Simulation summary

[harmonic transition-state theory on rev-vdW-DF2] NbBr_ads + H_ads -> Nb_ads + HBr_ads on NbSi2(10-12) (Si-terminated) (remark: this method missed its lab check on barriers; the surface itself rearranges; only an estimate, as no saddle converged): log10 of the backward rate constant in site⁻¹ s⁻¹ at 300 °C and unit coverages = 12.9
[r2SCAN ΔSCF] underdense amorphous InGaZnO4 of density 5.24 g/cm³, Zn atom (neighbours O at 1.84, 1.86 and 1.87 Å; nearest metal Ga at 3.04 Å; 2.29 Å from the defect) at an O vacancy (charge +2; the missing O was bonded to 1 In and 3 Zn; nearest metals In at 2.2 Å, Zn at 2.3 Å, Zn at 2.4 Å, Zn at 2.5 Å and Ga at 3.6 Å) (remark: not checked against measurements; a learned potential made the glass; includes a lasting rearrangement of the glass; without the cell's charged background, about 0.2 eV higher per unit of positive charge): core-electron binding energy shift ΔCEBE of Zn 2p from the Zn mean in the defect-free film = 0.38 eV
[r2SCAN ΔSCF on HSE06 geometries] bilayer of a-HfO2 on top of a-In3GaZn2O8, Zn atom (bonded to 4 O at 2.04 to 2.13 Å; 1.9 Å from the defect's centre; 1.6 Å into the amorphous In3GaZn2O8 from the interface) at an O vacancy (charge 0; 1.6 Å into the amorphous In3GaZn2O8 from the interface) in a stack (remark: atoms' shifts narrowly missed their lab check; one small model of the interface): Zn 2p core-level shift relative to the same atom in the defect-free structure = -0.13 eV
[DFT-HSE06] •Si≡N3 defect near the interface of Si3N4 on polar-face Al0.25Ga0.75N, 5.1 Å into the amorphous Si3N4 from interface 2, the N face, (000-1), of Al0.25Ga0.75N against Si3N4, total charge 0, reaction: Si-H + H′2 → Si-H′ + HH′ (remark: one path at one site in one model; not checked against measurements): forward activation energy = 2.30 eV
[LAK on r2SCAN geometries] amorphous In-Zn oxide (In:Zn = 5:1), In atom (bonded to 6 O; 3.58 Å from the defect) at an O vacancy (charge 0; the missing O was bonded to 3 In and 1 Zn; nearest metals In at 1.8 Å, Zn at 2.4 Å, In at 2.6 Å, In at 2.7 Å and In at 3.0 Å) (remark: such values missed their lab check, which had only other elements; a learned potential made the glass; it may ionize in a larger cell): ¹¹⁵In quadrupolar coupling constant C_Q = -181 MHz
[rev-vdW-DF2] the reaction Si2H6* → SiH3SiH2* + H* on Si-terminated MnP-type RhSi(011) (axes b < a < c) (remark: not checked against measurements; an adsorbate has partly split): ΔE_rxn (species adsorbed separately) = -1.08 eV
[harmonic transition-state theory on rev-vdW-DF2] reaction Mo(PhEt)2* → Mo(cyclo[C(CHCH3)CHCHCHCHCH])(PhEt)* + H* on Mo(110) precovered with 9.1 O per nm², 1.75 nm² cell, PhEt: ethylbenzene (remark: this method missed its lab check on clean surfaces' barriers; includes a transfer of charge that depends on the cell, and is probably overstated): decadic logarithm of the forward rate coefficient in s⁻¹ at 200 °C = 7.6, decadic logarithm of the forward rate coefficient in s⁻¹ at 300 °C = 8.5, decadic logarithm of the forward rate coefficient in s⁻¹ at 400 °C = 9.2
[rev-vdW-DF2] Al(CH3)2F adsorbed on the Al/Co-terminated CoAl(110) surface (remark: some starts fell apart, so it may be short-lived): d(Al_ads–Co_surf), shortest = 2.54 Å, nearest-neighbor distance from adsorbate Al to surface Al = 2.93 Å, d(F_ads–Al_surf), shortest = 1.86 Å, Al–C bond length in the adsorbate = 1.98 Å, Al–F bond length in the adsorbate = 1.87 Å
[RPBE on r2SCAN+rVV10 geometries] one K atom on free-standing nanoporous graphene with a F-terminated one-ring pore (6 C atoms removed, 6 rim atoms each bonded to one F) (remark: the same calculation in r2SCAN+rVV10 missed its lab check): E_ads at the most favorable site, referenced to the isolated atom, positive for binding = 1.17 eV, ETS − E_free atom for penetration through the sheet = 0.79 eV, lowest-energy-site energy with respect to an adatom on the pristine monolayer = -0.28 eV, energy at the top of the pass-through path measured from the adatom state on the pristine monolayer = 1.68 eV
[HISS] extra H atom at an interstitial site near the amorphous Al2O3/amorphous In3GaZn2O8 interface, 0.5 Å from interface 1 in a-In3GaZn2O8, bonded to 1 O for q = +1 and to 1 In + 1 Zn for q = -1, EF at the VBM of a-In3GaZn2O8, relative to H2 molecules (remark: one site in one model; not checked against measurements): E_f (q = 0) = 2.37 eV, E_f (q = -1) = 4.30 eV
[ωB97M-V//ωB97X-D3(BJ)] gas-phase dissociative ionization e⁻ + SnMe3(NEt2) → SnMe2(NEt2) + CH3⁺ + 2 e⁻ (remark: not checked against measurements): thermochemical reaction threshold ΔE(0 K) = 12.60 eV
[r2SCAN+rVV10] monoclinic (P21/c) HfO2 with Al on 6.25% and Y on 6.25% of cation sites and compensating vacancies on 3.12% of O sites, no applied stress, one SQS realization with cell contents Hf28Al2Y2O62: tr(ε^S)/3 (static, relative) = 16.9, minimum principal value of the static relative permittivity tensor at fixed strain = 14.7, intermediate principal static dielectric constant (strain-clamped) = 17.6, maximum principal value of the clamped static dielectric tensor (constant strain) = 18.3
[ωB97M-V//ωB97X-D3(BJ)] gas-phase ion-pair formation e⁻ + TeH(OSiMe3) → Te(OSiMe3)⁺ + H⁻ + e⁻ (remark: not checked against measurements): thermochemical reaction threshold ΔE(0 K) = 9.72 eV
[r2SCAN+rVV10] Ta_4 on clean β-Mo2N(001), non-reacted adsorption configuration (remark: this method missed its lab check; rests on an intact structure that is metastable against reacting with the surface; the slab's magnetism may be an artefact): energy of the heaped or upright form less the flat-lying form = 2.29 eV
[RPBE//rev-vdW-DF2] reaction Al(MeCp)(CH3)2* → Al(CH3)2* + (MeCp)* on Al/Sc-terminated Al3Sc(111): transition-state energy relative to the adsorbed reactant = 0.03 eV, apparent activation energy relative to the gas-phase reactant = 0.00 eV
[CCSD(T)//ωB97X-D3(BJ)] electron-attachment-induced fragmentation of vapor-phase OsO2F2 into OsO2F⁻ and neutral F (remark: not checked against measurements; some of this molecule's thresholds have a large triples correction): thermochemical reaction threshold ΔE(0 K) = 0.76 eV
[CCSD(T)//ωB97X-D3(BJ)] gaseous TaMe3, name: trimethyltantalum (remark: not checked against measurements; a ground state's spin is unsure): VIE = 6.48 eV, adiabatic ionization energy (AIE) = 6.28 eV, adiabatic electron affinity EA_ad = 0.45 eV, anion vertical electron detachment energy (VEDE) = 0.70 eV
[harmonic transition-state theory on RPBE//rev-vdW-DF2] splitting of chemisorbed CCN into adsorbed C2 and a nitrogen adatom on Al-terminated Al3Ta(110): decadic logarithm of the forward rate coefficient in s⁻¹ at 200 °C = -3.1, decadic logarithm of the forward rate coefficient in s⁻¹ at 300 °C = -0.3, decadic logarithm of the forward rate coefficient in s⁻¹ at 400 °C = 1.6, log10 of the backward rate constant in site⁻¹ s⁻¹ at 300 °C and unit coverages = 4.3
[transition-state theory on ωB97M-V//PBE0-D3(BJ)] gas-phase reaction Ir(MeCp)(chd) + NH3 → Ir(NH2)(chd) + MeCpH, chd: 1,3-cyclohexadiene (remark: not checked against measurements; the saddle lies below the separated products; the barrier from the reactants' complex may be much higher): log10 k_eff (s⁻¹) per molecule at 100 Pa co-reactant pressure and 200 °C = -17.6, log10 k_eff (s⁻¹) per molecule at 100 Pa co-reactant pressure and 300 °C = -14.2, log10 k_eff (s⁻¹) per molecule at 100 Pa co-reactant pressure and 400 °C = -11.8
[PBE0-D3(BJ)//ωB97X-D3(BJ)] gaseous TaCl2(OMe), name: dichloro(methoxo)tantalum (remark: not checked against measurements): VIE = 6.92 eV, adiabatic ionization energy (AIE) = 6.81 eV, E(neutral) − E(anion) with both at the neutral equilibrium geometry = 0.55 eV, adiabatic electron affinity EA_ad = 0.75 eV, anion vertical electron detachment energy (VEDE) = 1.00 eV
[DD-PBE0 on HSE06 geometries] w-aluminum nitride, Cl-for-N substitution (Cl_{N}), charge -1, spin 1/2, about Cs symmetry, nucleus: Cl with 4 Al at 2.10 to 2.36 Å, part of the defect, 2.31 Å from the atom with the most spin (remark: the isotropic part lacks core polarization): isotropic part of the ³⁵Cl hyperfine interaction = -0.91 MHz, ³⁵Cl dipolar hyperfine constant T (A∥ = a_iso + 2T) = 6.57 MHz
[DFT (LDA)] Ge-substituted ZrO2 with the tetragonal P42/nmc structure and an Ge cation fraction of 18.8%, no applied stress, one SQS realization with cell contents Zr26Ge6O64 (remark: not checked against measurements): minimum pseudocubic lattice parameter = 4.981 Å, intermediate pseudocubic lattice constant = 4.981 Å, longest cell edge in the pseudocubic setting = 5.155 Å
[transition-state theory on rev-vdW-DF2//r2SCAN+rVV10] amorphous SiO2 with 4.1 OH per nm², carrying the product of O-H* + MoO2Br2 → O-MoO2Br* + HBr, reaction MoO2Br* + H2 → MoHOBr(OH)*, 1.45 nm² cell, gas at 10 Pa (remark: not checked against measurements; a lower path may exist; one patch of a glass that a learned potential made; the product can fall back, so it assumes a further step that takes 1 s; the slab has a lower form; with estimated vibrations): log10 of the net rate per site in s⁻¹ at 150 °C, ignoring competing reactions = -14.2, log10 of the net rate per site in s⁻¹ at 250 °C, ignoring competing reactions = -13.0, log10 of the net rate per site in s⁻¹ at 350 °C, ignoring competing reactions = -12.8, log10 of the net rate per site in s⁻¹ at 450 °C, ignoring competing reactions = -12.6
[transition-state theory on optB88-vdW//r2SCAN+rVV10] a-Al2O3 (7.2 OH/nm²), H2 adsorbed on a full inhibitor layer of benzotriazole (bound by benzotriazole + OH* → C6H4N3* + H2O; 3.6 per nm²), 10 Pa gas pressure, 1.11 nm² cell (remark: r2SCAN+rVV10 missed its lab check on layers' densities and losses; includes a surface proton's move; one patch of a glass that a learned potential made; the slab has a lower form): log10 θ_mol,eq (fractional, non-reactive) at 250 °C = -7.9